DFT results

Crystal  Space group  Theory  Largest atomic moment [μB]  Magnetisation [T]  Size of the spin polarisation at Fermi level [%]  Lead of parallel spins over the best other order [meV per magnetic atom]
PdNi4Co4  #63  DFT-r2SCAN  2.03  1.26  58  60